Computed values

Compound	Symmetry	Theory	Calculated E_g [eV]
AuBiO2	P21/m	HSE	2.02